crystal	space group	theory	remark	total magnetic moment per atom [μB per atom]
rubidium cadmium oxide (Rb10Cd2O7)	P-1, No. 2	r2SCAN	-	0.00
intermetallic KAc2Pd2Pt	Cmcm, No. 63	r2SCAN+rVV10	-	0.00
Ba2MoO5	Pnma	r2SCAN	-	0.00
MgCu2-type CaAl2	-	PBE	-	0.00
half-Heusler HfPdSn	F-43m	r2SCAN+rVV10	-	0.00
neodymium rhodium copper germanide (NdRhCuGe2)	I-4m2, No. 119	r2SCAN	4f moments left out	0.00
CaBeF4	I41/amd	r2SCAN+rVV10	-	0.00
ThCuGeP	P4/nmm	r2SCAN	-	0.00
strontium gallium oxide (SrGa4O7)	C2/c, No. 15	r2SCAN	-	0.00
spinel zinc aluminum selenide	-	r2SCAN+rVV10	-	0.00
AcSBr	R-3m, No. 166	r2SCAN	-	0.00
praseodymium rhodium germanide (Pr2Rh3Ge5)	Ibam, No. 72	r2SCAN	4f moments left out; the magnetic order is undecided	0.00
MgPt2In	Fm-3m	r2SCAN	-	0.00
Pd4PtSbP	P4/mmm, No. 123	r2SCAN	-	0.00
MnP-type PdGe	Pnma	r2SCAN+rVV10	-	0.00
tungsten molybdenum germanide (W7Mo2Ge)	P4/nmm, No. 129	r2SCAN	-	0.00
barium scandium antimonide (BaScSb)	I4/mmm, No. 139	PBE	-	0.26
calcium sulphate	I-42m, No. 121	r2SCAN	-	0.00
bismuth copper iron oxide (Bi2CuFeO6)	R3, No. 146	r2SCAN+U	-	0.30
Na2SiTeO6	R3, No. 146	r2SCAN	-	0.00
B4O5S	P1, No. 1	r2SCAN+rVV10	-	0.00
TaSiSb	P4/nmm, No. 129	r2SCAN	-	0.00
neodymium nickel silicide (NdNi2Si2)	I4/mmm, No. 139	r2SCAN	4f moments left out	0.00
La2SbI2	P-3m1, No. 164	rev-vdW-DF2	-	0.00
PbThOS2	P4/nmm, No. 129	r2SCAN+rVV10	-	0.00
Zr2GeSb3	Pmc21, No. 26	r2SCAN	-	0.00
Ta4AsSe	P4mm, No. 99	r2SCAN	-	0.00
sodium tantalum telluride (NaTaTe2)	P63/mmc, No. 194	r2SCAN	-	0.00
CdBeSi2Se6	C222, No. 21	r2SCAN+rVV10	-	0.00
palladium boride (Pd6B)	P2/c, No. 13	r2SCAN	-	0.00
Heusler YPd2Bi	-	r2SCAN	-	0.00
GdPt3Ge	P4mm	r2SCAN	-	0.00